According to vdW-DF, Sc3Se2S2 (C2/m) has a density of states within about 0.2 eV of the Fermi level of 0.476 states/eV per atom.
According to DFT (r2SCAN), Zr$_{4}$NbN$_{4}$ (I4/m) has a density of states within about 0.2 eV of the Fermi level of 0.315 states/eV per atom.
At the TM level, AgAu$_{2}$PdIn$_{2}$ (P3m1) shows a density of states within about 0.2 eV of the Fermi level of 0.267 states/eV per atom.
At the r2SCAN+D3(BJ)-ATM level, Ti$_{2}$V$_{3}$Rh (R$\bar{3}$m) (in the Hf$_{2}$V$_{3}$Rh lattice) shows a density of states within about 0.2 eV of the Fermi level of 0.572 states/eV per atom.
According to rev-vdW-DF2, V$_{2}$CrMn (Fm$\bar{3}$m) has a density of states within about 0.2 eV of the Fermi level of 0.662 states/eV per atom, a mean Fermi velocity of 4.390 10⁵ m/s, a shear modulus (Hill average) of 97.90 GPa, a Young's modulus (Hill average) of 259.0 GPa, an elastic constant C11 of 458.5 GPa and an elastic constant C12 of 136.7 GPa.
At the DFT (PBEsol) level, Hf$_{2}$Ga$_{3}$ (P$\bar{1}$) (remark: doubtful: it relaxed to a cell whose proportions differ from the given one's by over 8%) shows a density of states within about 0.2 eV of the Fermi level of 0.565 states/eV per atom.
According to DFT (r2SCAN), Fe$_{6}$CoPt$_{2}$Ru (P4mm) has a density of states within about 0.2 eV of the Fermi level of 0.717 states/eV per atom, a spin polarisation near the Fermi level of -21.60 % and a largest spin moment on one atom of 3.229 μB.
According to DFT (PBEsol), Eu$_{4}$MgIn$_{3}$ (R$\bar{3}$m) has a density of states within about 0.2 eV of the Fermi level of 2.169 states/eV per atom, a spin polarisation near the Fermi level of 72.05 %, a shear modulus (Hill average) of 19.05 GPa, a Young's modulus (Hill average) of 48.63 GPa, an elastic constant C11 of 75.67 GPa and an elastic constant C12 of 21.73 GPa.
At the LAK level, Mg$_{2}$Zr$_{2}$Mn (I4/mmm) shows a density of states within about 0.2 eV of the Fermi level of 0.656 states/eV per atom.
According to BEEF-vdW, Zr2PdCu (P4/mmm) has a density of states within about 0.2 eV of the Fermi level of 1.163 states/eV per atom and a mean Fermi velocity of 3.124 10⁵ m/s.
According to DFT (r2SCAN), CdSc$_{2}$Zr (P4/mmm) (+2.25% isotropic strain within the (001) plane) has a density of states within about 0.2 eV of the Fermi level of 0.929 states/eV per atom, a mean Fermi velocity of 2.515 10⁵ m/s and a mean in-plane stress, positive in tension of 1.729 GPa.
According to r2SCAN+rVV10, Ba$_{2}$Au$_{3}$In$_{4}$Ga (P$\bar{4}$m2) (-1.5% isotropic strain within the (100) plane) has a density of states within about 0.2 eV of the Fermi level of 0.498 states/eV per atom.
According to DFT (PBEsol), Zn$_{4}$As (Pm$\bar{3}$m) has a density of states within about 0.2 eV of the Fermi level of 0.363 states/eV per atom, an elastic constant C11 of 112.5 GPa, an elastic constant C12 of 6.36 GPa and an elastic constant C44 of -9.85 GPa.
According to rSCAN, rock-salt YS (Fm$\bar{3}$m) has a density of states within about 0.2 eV of the Fermi level of 0.439 states/eV per atom and a mean Fermi velocity of 8.996 10⁵ m/s.
According to DFT (r2SCAN), NbRh$_{2}$Zn (I4/mmm) has a density of states within about 0.2 eV of the Fermi level of 0.350 states/eV per atom and a mean Fermi velocity of 5.926 10⁵ m/s.
According to DFT (PBEsol), WCu$_{7}$ (Fm$\bar{3}$m) (in the WRh$_{7}$ lattice) (remark: doubtful) has a density of states within about 0.2 eV of the Fermi level of 1.147 states/eV per atom and a largest spin moment on one atom of 0.000 μB.